Task: estimate the HSE result for K₂LaAgI₆ [P3̄m1, no. 164] (remark: without LO-TO splitting).
Answer: highest phonon wavenumber at q = 0 (without LO–TO splitting) 144 cm^-1

Q: What does HSE give for Hf2PdSi2 [Immm] (at 4.5 GPa)?
A: The lowest q = 0 optical phonon frequency ν_opt (minus sign if imaginary) is 126.3 cm^-1.

Task: estimate the DFT-LDA result for AsTe2 [C2/m].
Answer: atomic volume 27 Å3/atom

Q: What does SevenNet-0 (machine-learned potential) give for TbSBr [P4/nmm, no. 129]?
A: The formation energy is -1.8 eV/atom.

Q: What does r²SCAN give for ordered ZnSe₀.₅Te₀.₅ [I4̄2d, no. 122]?
A: The computed smallest valence-to-conduction band gap at the same k-point is 1.740 eV.
As measured, ZnSe0.5Te0.5 (alloy, F-43m) has a band gap of 2.12 eV.

Q: What does HSE12s give for Mo₆CuAl [Pm3̄, no. 200] (remark: doubtful)?
A: The mean density of states in a window of roughly ±0.2 eV centred on EF is 0.354 states/eV per atom.

Task: estimate the HSE result for LuSbO₄ [Cmmm, no. 65] (remark: doubtful: it includes the strain energy of another functional's geometry).
Answer: formation energy -2.4 eV/atom

Task: estimate the r²SCAN result for Al₃NPAs [Imm2, no. 44].
Answer: effective mass of electrons 0.22 m0

Q: What does r2SCAN+D3(BJ) give for ordered Bi₂Te₁.₅S₁.₅ [Pmn2₁, no. 31] (strained +2.25% in shear between [010] and [100]) (remark: without LO-TO splitting)?
A: The highest phonon wavenumber at q = 0 (without LO–TO splitting) is 279 cm^-1.

Task: estimate the r²SCAN result for LuSb₂O₄Cl [P4/mmm, no. 123].
Answer: lowest q = 0 optical phonon frequency ν_opt (minus sign if imaginary) 72.84 cm^-1, ε∞ (isotropic average) 5.498 and n∞ (orientational average) 2.345

Q: What does GGA-PBEsol give for CsBaAs [P4/nmm, no. 129]?
A: The atomic volume is 44 Å3/atom.

Q: What does PET-OMAD-S (machine-learned potential) give for InGa₂AlSbP₃ [Pm, no. 6]?
A: The formation energy is -0.3 eV/atom.

Q: What does DFT-LDA give for HfZr₂S₃Se₃ [P3m1, no. 156]?
A: The direction-averaged hole mass mh (harmonic mean) is 0.283 m0.

Q: What does DFT-LDA give for Bi₂S₂ICl [Pm, no. 6]?
A: The ω_max(Γ) of the simulation cell is 257.1 cm^-1.

Q: What does GGA-PBEsol give for AuAlS2 [I4/mcm]?
A: The lowest q = 0 optical phonon frequency ν_opt (minus sign if imaginary) is -224.5 cm^-1.

Q: What does GGA-PBEsol give for Hf₃Ni₆Zn₂Ga [Immm, no. 71]?
A: The atomic volume is 13 Å3/atom.